r2SCAN meta-GGA run on CoIr intermetallic in #12 finished: formation enthalpy = 0.01 eV/atom
r2SCAN+rVV10 run on AtBr3Pb2 in #156 finished: formation enthalpy = -0.90 eV/atom